HfNbWC3 [P3m1] | r2SCAN | mean atomic volume: 11.3 Å³/atom
LaYO3 [P3m1] | revPBE | formation energy from the elements: -3.28 eV per atom
hexagonal MoSi2, under uniaxial strain of +2.4% in the [1-100] direction | PBEsol | theoretical bandgap: 0.00 eV
BaSrSnTiO6 [Pmm2] | LDA | ε_s: 37.7